Computed values

PBEsol gives an interstitial cobalt atom in c-Si (net charge: +1, number of unpaired electrons: 2) a distance from Co to Si (the 4 nearest Si) of 2.41 Å and a distance from Co to Si (the 5th to 10th nearest Si) of 2.71 Å.